DFT results

Calculations on rutile-type TiO$_2$ with 1 Ge substituted for Ti per 8 formula units ((110) film clamped to the lattice of MoO2, space group Cm, the ideal rutile cell's axes a ≤ b) with PBEsol (remark: the same calculation in PBEsol on the r2SCAN+rVV10 structure missed its lab check; for one orientation of the dopants) yield an ε$_∞$ along a of 6.06, an electronic dielectric constant ε$_∞$ along b of 6.06 and a high-frequency dielectric constant along c of 7.70.